Computed values

1. gaseous WCl5(OH2)⁻, triplet, anion of: aquapentachlorotungsten: ωB97X-D3(BJ) maximum Cl-W-O angle 172 °
2. gaseous WCl5(OiPr)⁺, doublet, cation of: pentachloro(isopropoxo)tungsten: ωB97X-D3(BJ) (remark: the ion is at best metastable) maximum Cl-W-O angle 159 °
3. gaseous WCl5(OMe2)⁺, singlet, cation of: pentachloro(dimethyl ether)tungsten: ωB97X-D3(BJ) maximum Cl-W-O angle 179 °